First-principles data

Pt2InSn (P-6m2) by GGA-PBEsol => volumetric mass density 12.96 g/cm^3, Fermi-level density of states 0.35 per eV per atom
Zr8N5 (P-4m2) by r²SCAN => volumetric mass density 6.83 g/cm^3, E_hull (compound itself excluded from the hull) 31 meV per atom, cohesive energy per atom 6.87 eV per atom, Fermi-level density of states 0.44 per eV per atom
ZnAl2Se4 (I-4) by vdW-DF-cx => volumetric mass density 4.37 g/cm^3 [experimental value: density 4.37 g/cm³ (chalcopyrite type)]
RhCu4Zn (Cmmm) by r²SCAN => volumetric mass density 9.61 g/cm^3, E_hull (compound itself excluded from the hull) 33 meV per atom, cohesive energy per atom 3.86 eV per atom, Fermi-level density of states 0.35 per eV per atom
PbZn4Sn3O12 (R3c) by r2SCAN+rVV10 => volumetric mass density 7.41 g/cm^3, E_hull (compound itself excluded from the hull) 25 meV per atom, cohesive energy per atom 4.40 eV per atom
Sc4O4SeS (P-6m2) by r2SCAN+rVV10 => volumetric mass density 4.27 g/cm^3, E_hull (compound itself excluded from the hull) 1 meV per atom, cohesive energy per atom 6.74 eV per atom
YBi2O4Cl (P4/mmm) by r2SCAN+D4 => volumetric mass density 7.62 g/cm^3, E_hull (compound itself excluded from the hull) -84 meV per atom
YCoSb2 (C2/c), ISPIN = 1 by r²SCAN => volumetric mass density 7.27 g/cm^3, cohesive energy per atom 3.95 eV per atom, Fermi-level density of states 0.639 per eV per atom
NaLaTiO4 (P4/nmm) by r²SCAN => volumetric mass density 4.91 g/cm^3, E_hull (compound itself excluded from the hull) 2 meV per atom, cohesive energy per atom 6.25 eV per atom
Y10Mg11In12O44 (P-1) by r²SCAN => volumetric mass density 5.19 g/cm^3, cohesive energy per atom 5.55 eV per atom
BiCuSe2 (P63mc) by r2SCAN+rVV10 => volumetric mass density 7.41 g/cm^3, E_hull (compound itself excluded from the hull) 25 meV per atom, cohesive energy per atom 3.33 eV per atom
KTa2Se4 (P-6m2) by GGA-PBE => volumetric mass density 6.58 g/cm^3, E_hull (compound itself excluded from the hull) -53 meV per atom, cohesive energy per atom 4.94 eV per atom, Fermi-level density of states 0.35 per eV per atom
Heusler Pd2MnSn by r²SCAN => volumetric mass density 9.84 g/cm^3, E_hull (compound itself excluded from the hull) -5 meV per atom, cohesive energy per atom 4.20 eV per atom, Fermi-level density of states 0.38 per eV per atom
Th3N3Te2 (I4/mmm) by r2SCAN+rVV10 => volumetric mass density 8.99 g/cm^3, E_hull (compound itself excluded from the hull) 24 meV per atom, cohesive energy per atom 6.80 eV per atom
CsLiPt3Ga2 (P-4m2) by GGA-PBE => volumetric mass density 8.72 g/cm^3, E_hull (compound itself excluded from the hull) 106 meV per atom, cohesive energy per atom 3.93 eV per atom, Fermi-level density of states 0.27 per eV per atom
FeCoGeAs (P21/c) by r²SCAN => volumetric mass density 8.11 g/cm^3, E_hull (compound itself excluded from the hull) 95 meV per atom, cohesive energy per atom 4.12 eV per atom, Fermi-level density of states 0.13 per eV per atom